According to DFT-PBEsol, the band of the Si-O stretch of O bonded to Mo and Si (mixed with the Mo-O stretch of O bonded to Mo and Si; one mode per cell) at the reacting site after the step O-MoCl4* + NH3 → O-MoCl3(NH2)* + HCl (earlier: MoCl5 binds at O-H and loses Cl as HCl) on low-cristobalite SiO2(101) (single-silanol coverage: 4.9 nm⁻²) (1.6 nm² supercell) (remark: the product may have lower forms) has a mean length of the stretching bonds of 1.670 Å.